Simulation summary

compound & space group & functional & conduction-band effective mass [m₀] \\
\hline
ZnCdGe4O10 & Amm2 & DFT-PBEsol & 0.21 \\